Computed values

HfZr2N3 in #164, (10-10) face, 5.6 Å slab by DFT (r2SCAN) → computed energy band gap 0.00 eV
ordered Sb2Te2.5Se0.5 in #8, (010) face, 4.2 Å slab by DFT (PBEsol) → electron affinity χ 3.60 eV